First-principles data

The etch step (*O)2SiF(OH) + HF(g) + NH3(g) → (*O)SiF2(OH) + *OH + NH3(g) (HF breaking the Si-O back bond, with NH3 as the proton's relay) on α-quartz SiO2(0001) with 9.7 geminal silanols per nm² (1.44 nm² cell) was studied in r2SCAN+rVV10, where its length of the new Si-F bond in the product equals 1.59 Å and its length of the new O-H bond in the product equals 0.97 Å.